Calculated properties

DFT-r2SCAN run on B1 Si5 W3 [Cmcm, no. 63] finished: density = 10.30 g/cm³, energy above competing phases = 85 meV/atom, cohesive energy = 6.17 eV/atom, states at Fermi level = 0.19 per eV per atom
DFT-r2SCAN run on Cu6 Sn5 [C2/c, no. 15] finished: density = 8.33 g/cm³, energy above competing phases = 19 meV/atom, cohesive energy = 3.59 eV/atom, states at Fermi level = 0.30 per eV per atom [experiment: Cu6 Sn5 (phase not stated): density 8.28 g/cm³ (298 K)]
DFT (LDA) run on Al1 O3 Sc1 [R3c, no. 161] finished: density = 4.22 g/cm³, energy above competing phases = 50 meV/atom [experiment: Al1 O3 Sc1 (perovskite, Pnma): density 4.28 g/cm³]
DFT-r2SCAN run on LiTa2N3 [Pmmn] finished: density = 11.26 g/cm³, energy above competing phases = -3 meV/atom, cohesive energy = 6.66 eV/atom, states at Fermi level = 0.02 per eV per atom
DFT-r2SCAN run on Ca1 Ni4 Zn9 [I4/mcm, no. 140] finished: density = 7.20 g/cm³, energy above competing phases = 51 meV/atom, cohesive energy = 2.65 eV/atom, states at Fermi level = 0.54 per eV per atom
r²SCAN+U run on Cs1 Ni1 O2 [I-42d, no. 122] finished: density = 5.27 g/cm³, energy above competing phases = 79 meV/atom
DFT-r2SCAN run on Mg1 Mn1 N2 [I-42d, no. 122] finished: density = 3.86 g/cm³, energy above competing phases = 253 meV/atom, cohesive energy = 4.23 eV/atom, states at Fermi level = 0.35 per eV per atom
DFT-r2SCAN run on Hf2 Hg2 N3 Zr2 [P-3m1, no. 164] finished: density = 11.98 g/cm³, energy above competing phases = 32 meV/atom, cohesive energy = 5.73 eV/atom, states at Fermi level = 0.38 per eV per atom
DFT-r2SCAN run on Co3 Fe2 Pd6 Sn1 [P4/mmm, no. 123] finished: density = 10.47 g/cm³, energy above competing phases = 25 meV/atom, cohesive energy = 4.52 eV/atom, states at Fermi level = 0.54 per eV per atom
DFT-r2SCAN run on K2NiF4-type Ba2RuO4 [I4/mmm, no. 139] finished: density = 6.82 g/cm³, energy above competing phases = -8 meV/atom, cohesive energy = 5.40 eV/atom, states at Fermi level = 0.28 per eV per atom
r²SCAN+rVV10 run on La6WO12 [R-3] finished: density = 6.66 g/cm³, energy above competing phases = -9 meV/atom, cohesive energy = 7.11 eV/atom
r²SCAN+rVV10 run on Ag1 Bi2 Ca1 [P4/nmm, no. 129] finished: density = 8.79 g/cm³, energy above competing phases = 44 meV/atom, cohesive energy = 3.05 eV/atom, states at Fermi level = 0.44 per eV per atom
DFT-r2SCAN run on K3 La2 O12 V3 [Ia-3d, no. 230] finished: density = 3.80 g/cm³, energy above competing phases = 50 meV/atom, cohesive energy = 5.83 eV/atom
DFT-r2SCAN run on Ir1 Ru3 [R-3m, no. 166] finished: density = 15.04 g/cm³, cohesive energy = 6.52 eV/atom, states at Fermi level = 0.79 per eV per atom
DFT-r2SCAN run on BZT (Ba3ZnTa2O9) finished: density = 7.92 g/cm³, energy above competing phases = -45 meV/atom, cohesive energy = 6.38 eV/atom [experiment: density 7.944 g/cm³ (perovskite, theoretical density from lattice constants)]
DFT-r2SCAN run on Y3IrO [Cmcm] finished: density = 7.76 g/cm³, energy above competing phases = 82 meV/atom, cohesive energy = 6.15 eV/atom, states at Fermi level = 0.59 per eV per atom